First-principles data

low quartz (silica), nearest-neighbor Li_i–Ga_Si pair, charge +1, spin 1/2, about C1 symmetry, nucleus: Si with 4 O at 1.60 to 1.64 Å, 3.8 Å from the atom with the most spin by PBEsol on HSE06 geometries (remark: HSE06, which gave the structure, may spread the hole too far) → net spin within the atom's Voronoi cell -0.001 electrons